## In5N2P2As [R3m], +1.6% biaxial strain in the (0001) plane
HSE06 results
volume per atom: 22.3 Å3/atom

## NiAl2 [P21/m]
r2SCAN results
volume per atom: 13.3 Å3/atom